Q: What does PBEsol+SOC give for trigonal Ga₃AlN₂As₂ (space group P3m1)?
A: The density of states within about 0.2 eV of the Fermi energy is 0.081 states/eV per atom.